Computed values

Formula & Symmetry & Functional & Result \\
\hline
MgMn2Sb2 & P-3m1 & HSE06 & calculated band-gap energy 0.98 eV \\
Rb$_2$CuRhBr$_6$ & I4 & r2SCAN+rVV10 & ε$_s$ 11.6 \\
Tc$_2$HfSb & Fm$\bar{3}$m & PBEsol & logarithmic average phonon frequency ω$_{log}$ 17.8 meV; electron–phonon coupling constant times mean square phonon energy 68 meV² \\
KGeSb & P63mc & r2SCAN+rVV10 & volume 31.5 Å³ per atom \\